Computed values

## trigonal CdGa₂ (P-3m1), aluminum atom occupying a gallium lattice site (Al_Ga), 1 in 18
vdW-DF results
remark: doubtful
density of states within about 0.4 eV of the Fermi level: 0.348 states/eV per atom

## trigonal TaWS₄ (P-3m1), arsenic atom occupying a sulfur lattice site (As_S) (site 4 of 4), 12.5% As
rev-vdW-DF2 results
density of states within about 0.4 eV of the Fermi level: 0.339 states/eV per atom